Computed values

compound  system  method  result
gaseous Fe(dmamp)3  dmamp: 1-dimethylamino-2-methyl-2-propoxo  ωB97M(2)//PBE0-D3(BJ)  energy of the quartet relative to the sextet 28.8 kJ/mol
gaseous Mn(tfac)2  tfac: trifluoroacetylacetonato  PBE0-D3(BJ)  energy of the quartet relative to the sextet 82.3 kJ/mol
gaseous Fe(OAc)3  -  ωB97M-V//PBE0-D3(BJ)  energy of the quartet relative to the sextet 76.5 kJ/mol; energy of the doublet relative to the sextet 58.1 kJ/mol
gaseous WF  -  ωB97M-V//PBE0-D3(BJ)  energy of the quartet relative to the sextet 27.9 kJ/mol
gaseous Fe(mmp)3  mmp: 1-methoxy-2-methyl-2-propoxo  ωB97M(2)//PBE0-D3(BJ)  energy of the quartet relative to the sextet 27.3 kJ/mol
gaseous Mn(dmamp)2  dmamp: 1-dimethylamino-2-methyl-2-propoxo  PBE0-D3(BJ)  energy of the quartet relative to the sextet 67.8 kJ/mol